Computed values

SnO2 with an amorphous structure, reaction Sn-O + NH3 → Sn-NH2 + H-O of one molecule with one Sn-O bond, breaking one 2.05 Å bond, chosen for its low saddle-point energy, between an attacked Sn with 5 O ligands and a leaving O linking 3 Sn at 106° and 126° to the bond
functional: r2SCAN on r2SCAN+rVV10 geometries
remark: not checked against measurements; a learned potential made the glass; other bonds change too; the search is unsure in glasses with a metal
energy of the molecule beside the bond before it reacts (relative to the free gas and the empty glass): -0.02 eV

tantalum carbide (Fm-3m), Pd substituting for Ta
functional: r2SCAN
Bader charge of Pd: 0.41 e
magnetic moment of Pd: 0 μB
relaxation volume: 1.5 Å³
shortest Pd-C distance: 2.29 Å

hydroxylated α-Al2O3(0001), with 15.3 bridging OH per nm², reaction O-H* + O-Al(NMe2)2* → (O)2Al(NMe2)* + HNMe2 (later ligand exchange; following O-H* + Al(NMe2)3 → O-Al(NMe2)2* + HNMe2; the grafted Al is bonded to one O and one OH of the surface), 1.37 nm² cell
functional: r2SCAN+rVV10
highest occupied level of the slab (after the step, with any gaseous product gone, relative to vacuum): -4.63 eV
lowest unoccupied level of the slab (after the step, with any gaseous product gone, relative to vacuum): -0.85 eV
change in the cell's outward dipole (after the step, with any gaseous product gone, from the surface before the step): -0.21 e Å

the product complex of the gas-phase protolysis MnCp2 + HI → MnCpI + CpH, sextet
functional: PBE0-D3(BJ)//ωB97X-D3(BJ)
remark: not checked against measurements; a ground state's spin is unsure
enthalpy at 298 K relative to the separated reactants: -107.3 kJ/mol

atomic I adsorbed on Ru(0001) precovered with 11.8 F per nm², 1.02 nm² cell
functional: optB88-vdW//rev-vdW-DF2
remark: the same calculation in rev-vdW-DF2 missed its lab check on clean surfaces
adsorption energy (negative if bound): -2.39 eV
change in adsorption energy from the clean surface (positive if weaker): 1.22 eV

ZnF2(110) slab, ligand transfer F* + AlCl3 → Cl* + AlFCl2, which hands Cl to a top Zn atom (originally bonded to 5 F), 1.65 nm² slab cell
functional: RPBE//r2SCAN+rVV10
remark: not checked against measurements
adsorption energy before reaction (negative if bound): -1.06 eV
reaction energy (from the separated reactants to the separated products): -0.29 eV

gaseous FeO(OH), name: hydroxooxoiron
functional: binary-encounter-Bethe (BEB) theory on G0W0 levels//ωB97X-D3(BJ)
remark: not checked against measurements; a ground state's spin is unsure
total electron-impact ionization cross section at 12 eV: 0.172 Å²
total electron-impact ionization cross section at 15 eV: 0.983 Å²
total electron-impact ionization cross section at 20 eV: 2.41 Å²
total electron-impact ionization cross section at 30 eV: 4.45 Å²
total electron-impact ionization cross section at 50 eV: 6.46 Å²
total electron-impact ionization cross section at 70 eV: 7.17 Å²

amorphous As2Se3, one N2 molecule, at one cell's bottleneck, centred 2.36 Å from the nearest atom of the undisturbed glass, closest contact N to Se 2.76 Å, at the transition state
functional: r2SCAN+rVV10
remark: a learned potential made the glass; one of the path's saddles is unconfirmed, so the barrier may be too low; a lower path may be missing
harmonic wavenumber of the guest with the glass held still (highest mode): 2400 cm-1
harmonic wavenumber of the guest with the glass held still (2nd highest mode): 250 cm-1
harmonic wavenumber of the guest with the glass held still (3rd highest mode): 210 cm-1
harmonic wavenumber of the guest with the glass held still (4th highest mode): 130 cm-1
harmonic wavenumber of the guest with the glass held still (5th highest mode): 120 cm-1

a-InGaZnO (In:Ga:Zn = 3:1:1), O atom (bonded to 2 In and 1 Zn at 1.92 to 2.22 Å), non-defective cell, melt-quench realization 5
functional: r2SCAN
remark: such values missed their lab check; a learned potential made the glass
quadrupole coupling C_Q of ¹⁷O: 5.45 MHz
field-gradient asymmetry η: 0.32

CaF2(111), ligand transfer F* + HBr → Br* + HF, which hands Br to a top Ca atom (originally bonded to 7 F), 1.52 nm² cell
functional: r2SCAN+rVV10
remark: this method missed its lab check on barriers; a barrierless path may exist; a higher saddle may lie on the way; the saddle covers only a later part of the step
activation barrier (from the start of the path): 0.07 eV
transition-state energy (relative to the separated reactants): -0.39 eV

unsupported 6-cation-layer HfO2 (001) slab cleaved from the tetragonal P42/nmc phase, HF adsorbed on both surfaces at 2 per 25 Å² each, indexed to lattice parameters 3.6, 3.6 and 5.2 Å
functional: HSE06 on r2SCAN+rVV10 geometries
remark: not checked against measurements; the bare film is only metastable; it may have no barrier to the lower form; only metastable
energy change from the bare film (per HF taken up, negative if favorable): -1.414 eV

amorphous Ga-Zn-O with Ga:Zn = 1:2, O atom (bonded to 2 Ga and 2 Zn at 1.89 to 2.06 Å), non-defective cell, melt-quench realization 3
functional: HSE06 on r2SCAN geometries
remark: such values missed their lab check; a learned potential made the glass
quadrupole coupling C_Q of ¹⁷O: -1.58 MHz

gaseous Cr(CO)5(OH2), name: aquapentacarbonylchromium
functional: ωB97X-D3(BJ)
largest C-Cr-O angle: 178 degrees

V at the coincidence interface of Cu(111) with bcc Ta(110), most stable site, one solute atom per 0.78 nm², matched at 14:10 surface cells, rotated by 10.2°, Ta strained by 3.1% and -2.7%
functional: r2SCAN
remark: an idealized interface, with no sites tried inside the Ta
shortest V-Cu distance from the solute: 2.53 Å
shortest V-Ta distance from the solute: 2.58 Å
Bader charge of the V solute: 0.79 e
Hirshfeld magnetic moment of the V solute: 1.77 μB
Voronoi volume of the V solute: 13.6 Å³

α-cristobalite SiO2(101) with 4.9 single Si-OH groups per nm², reaction O-WF5* + N2H4 → O-WF4(NHNH2)* + HF (co-reactant's ligand exchange; following O-H* + WF6 → O-WF5* + HF; the grafted W is bonded to one O of the surface), in-plane supercell area 1.63 nm²
functional: rev-vdW-DF2//r2SCAN+rVV10
remark: r2SCAN+rVV10 missed its lab check on barriers; a higher saddle may lie on the way; a lower path may exist; the path ends above the lowest product, and the step's own rise may be far lower
overall barrier (largest rise from any state to a later one, desorption included): 1.39 eV

reaction Rh(acac)(CO)2* → Rh(CH3C(O)CHC(CH2)O)(CO)2* + H* on Rh(211) precovered with 1.7 acac per nm², 1.78 nm² cell, acac: acetylacetonate
functional: r2SCAN+rVV10//rev-vdW-DF2
remark: the same calculation in rev-vdW-DF2 missed its lab check on clean surfaces' barriers; any barrier to entering the layer is left out; the slab's lower magnetic state isn't used
energy of the transition state relative to the gas-phase reactant: -2.71 eV